{"formula": "a-SiO2 (4.1 OH/nm²)", "case": "reaction O-[C8H11O2Si]* + Hf(NMe2)4 → O-Hf(NMe2)3* + [C8H11O2Si]NMe2 (Hf(NMe2)4 = tetrakis(dimethylamido)hafnium) at a full inhibitor layer of trimethoxy(phenyl)silane (bound by SiPh(OMe)3 + H* → SiC8H11O2* + CH4O; 2.1 per nm²), less one molecule per cell,, 1.45 nm² cell, gas at 10 Pa", "xc": "transition-state theory on HSE06-D3(BJ)//r²SCAN+rVV10", "remark": "not checked against measurements; from a constrained structure, not a true saddle; one patch of a glass that a learned potential made; the reference layer relaxed to a lower form; the slab has a lower form; with estimated vibrations", "log10 of the rate constant of the reaction from the adsorbed state in s⁻¹ (250 °C)": -2.1}
{"formula": "a-InGaZnO4 (cooling rate 270 K/ps)", "case": "O atom (bonded to 2 In and 2 Zn; 3.37 Å from the defect) at an O vacancy holding one H (charge +1; as H on metal; the missing O was bonded to 2 In and 1 Zn; nearest metals Zn at 1.9 Å, In at 2.1 Å, In at 2.3 Å, Ga at 3.2 Å and Ga at 3.3 Å)", "xc": "HSE06 on r²SCAN geometries", "remark": "such values missed their lab check; a learned potential made the glass", "quadrupole coupling C_Q of ¹⁷O [MHz]": 3.09}